[r²SCAN] Pd2Pt8Zn (C2/m): interband ε_2 averaged over 800–2500 nm = 88
[r²SCAN] Sc4GaTe2Se (P2/m): interband ε_2 averaged over 800–2500 nm = 16
[r2SCAN+rVV10] La4PdPTe2 (P2/m): interband ε_2 averaged over 800–2500 nm = 15
[r²SCAN] BaPdGe3 (I4mm): interband ε_2 averaged over 800–2500 nm = 28
[r²SCAN] Ti2TaPd8 (C2/m): interband ε_2 averaged over 800–2500 nm = 37
[r²SCAN] Sc4NiRh2Ag (R-3m): interband ε_2 averaged over 800–2500 nm = 27
[r²SCAN] Hf2Rh3Ir3 (Pmmm): interband ε_2 averaged over 800–2500 nm = 39
[r²SCAN] Co2As (P-62m): interband ε_2 averaged over 800–2500 nm = 35
[r²SCAN] Zr2AgZn (P4mm): interband ε_2 averaged over 800–2500 nm = 39
[r²SCAN] Y5Si3H (P6_3/mcm): interband ε_2 averaged over 800–2500 nm = 20
[r²SCAN] Co2NiZnN (P4/mmm): interband ε_2 averaged over 800–2500 nm = 24
[r²SCAN] Sc2SiSe (R-3m): interband ε_2 averaged over 800–2500 nm = 17